Calculated properties

r2SCAN+rVV10 shifted to the HSE06 gap gives C20H10Cl2N2O2 (space group P-1) a calculated energy difference ΔE (absorption onset minus band gap) of 0.04 eV and a photon energy at which the direct absorption coefficient reaches 10 μm⁻¹ of 2.28 eV.